Simulation summary

r2SCAN+rVV10 gives Ta2Te3 in C2/m a ⟨q_Bader⟩(Ta) of 0.98 e and a ⟨q_Bader⟩(Te) of -0.65 e.